First-principles data

Within r²SCAN, iron niobium oxide (FeNbO3) (space group R-3c) is found to have a 589 nm reflectivity of 18.75 %, a real part of the complex refractive index at 589 nm of 1.277, a 589 nm extinction coefficient of 1.050, a real part of the complex refractive index at 193 nm of 2.092 and a 193 nm extinction coefficient of 1.026.
Within GGA-PBEsol, YAu4Hg2 intermetallic (space group I4/mmm) is found to have a 589 nm reflectivity of 64.53 %, a real part of the complex refractive index at 589 nm of 2.379, a 589 nm extinction coefficient of 3.925 and a 193 nm extinction coefficient of 1.605.
K2SnCl4I2 (space group I4/mmm) (keeping the Rb2SnCl4I2 lattice) was studied in GGA-PBEsol, where its 589 nm reflectivity equals 13.35 %, its real part of the complex refractive index at 589 nm equals 2.130, its 589 nm extinction coefficient equals 0.187, its real part of the complex refractive index at 193 nm equals 1.945 and its 193 nm extinction coefficient equals 1.031.
Ti4SiC2N3 (space group R3m) was studied in r²SCAN, where its 589 nm reflectivity equals 31.68 %, its real part of the complex refractive index at 589 nm equals 1.801, its 589 nm extinction coefficient equals 1.643, its real part of the complex refractive index at 193 nm equals 2.297 and its 193 nm extinction coefficient equals 1.754.
hafnium tantalum selenide (Hf3TaSe8) (space group R-3m) was studied in BEEF-vdW, where its 589 nm reflectivity equals 40.70 %, its real part of the complex refractive index at 589 nm equals 2.781, its 589 nm extinction coefficient equals 2.113, its real part of the complex refractive index at 193 nm equals 2.172 and its 193 nm extinction coefficient equals 2.053.
Mn2RuGaN (space group P4/mmm) was studied in GGA-PBEsol, where its 589 nm reflectivity equals 63.91 %, its real part of the complex refractive index at 589 nm equals 3.378, its 589 nm extinction coefficient equals 4.275, its real part of the complex refractive index at 193 nm equals 1.466 and its 193 nm extinction coefficient equals 2.819.
Within TPSS, iridium boride (IrB2) (space group Pmmn) is found to have a 589 nm reflectivity of 48.77 %, a real part of the complex refractive index at 589 nm of 2.153, a 589 nm extinction coefficient of 2.621, a real part of the complex refractive index at 193 nm of 2.376 and a 193 nm extinction coefficient of 1.707.
Within GGA-PBEsol, PtCo3Al4 intermetallic (space group P4/mmm) (-0.75% strain applied along the [110] axis) is found to have a 589 nm reflectivity of 48.02 %, a real part of the complex refractive index at 589 nm of 2.569, a 589 nm extinction coefficient of 2.652, a real part of the complex refractive index at 193 nm of 2.163 and a 193 nm extinction coefficient of 2.330.
Within GGA-PBEsol, CsCd4Bi3 intermetallic (space group P4/mmm) (remark: doubtful: it relaxed to a cell whose proportions differ from the given one's by over 8%) is found to have a 589 nm reflectivity of 54.36 %, a real part of the complex refractive index at 589 nm of 3.646, a 589 nm extinction coefficient of 3.220, a real part of the complex refractive index at 193 nm of 0.520 and a 193 nm extinction coefficient of 1.624.
InSbP2O8 (space group C2/m) was studied in r2SCANh, where its 589 nm reflectivity equals 7.504 %, its real part of the complex refractive index at 589 nm equals 1.754, its 589 nm extinction coefficient equals 0.000, its real part of the complex refractive index at 193 nm equals 1.849 and its 193 nm extinction coefficient equals 0.766.
PdIn2F5 (space group P4/mmm) (+2% biaxial strain in the (001) plane, other dimensions held) was studied in r²SCAN (remark: doubtful: the k-mesh, or the interpolation on it, may be too coarse), where its 589 nm reflectivity equals 3.823 %, its real part of the complex refractive index at 589 nm equals 1.459 and its 589 nm extinction coefficient equals 0.145.
Within r²SCAN, WHf3S4Se4 (space group R3m) is found to have a 589 nm reflectivity of 30.75 %, a real part of the complex refractive index at 589 nm of 3.212, a 589 nm extinction coefficient of 0.902, a real part of the complex refractive index at 193 nm of 2.247 and a 193 nm extinction coefficient of 1.710.
Within revTPSS, MgHfZrAg intermetallic (space group P4mm) is found to have a 589 nm reflectivity of 60.81 %, a real part of the complex refractive index at 589 nm of 2.824, a 589 nm extinction coefficient of 3.768, a real part of the complex refractive index at 193 nm of 1.190 and a 193 nm extinction coefficient of 1.919.
Within r²SCAN, Ir7Hg intermetallic (space group Fm-3m) (-1.5% biaxial (111) strain at constant perpendicular cell length) is found to have a 589 nm reflectivity of 75.74 %, a real part of the complex refractive index at 589 nm of 2.449, a 589 nm extinction coefficient of 5.337, a real part of the complex refractive index at 193 nm of 1.162 and a 193 nm extinction coefficient of 1.873.
Within r²SCAN, Sc2CuC2 (space group C2/m) (remark: doubtful: two programs disagree under PBEsol) is found to have a 589 nm reflectivity of 38.77 %, a real part of the complex refractive index at 589 nm of 2.750 and a 589 nm extinction coefficient of 1.975.
Within MS0, Ta2SnS2Se4 (space group P3m1) is found to have a 589 nm reflectivity of 25.40 %, a real part of the complex refractive index at 589 nm of 3.001, a 589 nm extinction coefficient of 0.290, a real part of the complex refractive index at 193 nm of 2.189 and a 193 nm extinction coefficient of 2.195.